- amorphous InGaZnO4 (cooled at 3 K/ps), O atom (bonded to 1 In and 3 Zn; 3.36 Å from the defect) at an O vacancy holding two H (charge +2; as one H on metal and a hydroxyl; the missing O was bonded to 3 In and 1 Zn; nearest metals In at 2.1 Å, In at 2.1 Å, In at 2.6 Å, Zn at 2.7 Å and Ga at 3.2 Å): HSE06 on r2SCAN geometries (remark: such values missed their lab check; a learned potential made the glass) quadrupole coupling C_Q of ¹⁷O -1.82 MHz